First-principles data

DFT (PBEsol) predicts that a slab model of the (001) surface of Ba3Sr intermetallic (about 14 Å thick ({110} on the underlying cubic axes), with Hg for the outermost Ba) has an average DOS within approximately ±0.2 eV of the Fermi level of 1.303 states/eV per atom. HSE12s gives the (11-20) surface of IrRh2Pt intermetallic in R-3m (4.1 Å film) an average DOS within approximately ±0.2 eV of the Fermi level of 1.208 states/eV per atom.